compound & system & functional & remark & result \\
\hline
O(2×2)/Ru(0001) surface with hcp-site O at 1/4 ML coverage & surface Ru atom (bonded to 9 Ru, and to O and C of the adsorbate; 1.2 Å below the adsorbate-free surface's top heavy atom; one of 3 alike) beside intact adsorbed tricarbonyl(1,3-cyclohexadiene)ruthenium, coverage 0.99 per nm² & RPBE ΔSCF on r2SCAN+rVV10 geometries & its lab check passed, but had no case like this & Ru 3d5/2 core-electron binding energy (CEBE) from E$_F$ on a scale anchored to one measured line 279.84 eV; Ru 3d5/2 core-level shift with respect to the substrate line -0.15 eV \\
pristine RuAl(110) & surface Ru atom (bonded to 6 Al and 4 Ru, and to O of the adsorbate; 0.1 Å above the adsorbate-free surface's top heavy atom) beside intact adsorbed iPrOH, coverage 1.00 per nm² & RPBE ΔSCF on r2SCAN+rVV10 geometries & its lab check passed, but had no case like this; its calibration, in a metal, may not carry over & Ru 3d5/2 core-electron binding energy (CEBE) from E$_F$ on a scale anchored to one measured line 278.81 eV \\
bare Co(0001) & Ru atom (in C8H10O2Ru; bonded to 6 C, and to 2 Co of the surface) of the adsorbed product of the step Ru(dmbd)(CO)3 → Ru(dmbd)(CO)2* + CO* (dmbd = 2,3-dimethylbutadiene), coverage 1.19 per nm² & RPBE ΔSCF on r2SCAN+rVV10 geometries & its lab check passed, but had no case like this; its calibration, in a metal, may not carry over; the product may have lower forms; less sure for a transition metal in a compound & Ru 3d5/2 core-electron binding energy (CEBE) from E$_F$ on a scale anchored to one measured line 280.04 eV \\